{"compound": "4H-SiC", "space_group": "P63mc", "system": "O on C's site next to Ti on Si's site, 4H polytype, charge +1, spin 1/2, on the hexagonal site of C and the quasi-cubic site of Si, about Cs symmetry, nucleus: Si with 3 C at 1.83 to 1.86 Å and 1 O at 1.92 Å, 3.04 Å from the atom with the most spin", "method": "PBEsol on HSE06 geometries", "remark": "the isotropic part lacks core polarization", "isotropic part of the ²⁹Si hyperfine tensor [MHz]": -11.2, "silicon-29 dipolar hyperfine coupling constant (A∥ − A_iso)/2 [MHz]": 0.49}
{"compound": "diamond cubic Si", "system": "defect pair of a substitutional Sn dopant and a substitutional Au dopant, charge +1, spin 1, about C3v symmetry, nucleus: Si with 3 Si at 2.34 to 2.36 Å and 1 Au at 2.42 Å, 2.42 Å from the atom with the most spin, mean of 3 alike", "method": "r2SCAN on HSE06 geometries", "remark": "the ground state is unsure; the isotropic part lacks core polarization", "isotropic part of the ²⁹Si hyperfine tensor [MHz]": -34.5, "silicon-29 dipolar hyperfine coupling constant (A∥ − A_iso)/2 [MHz]": -14.0}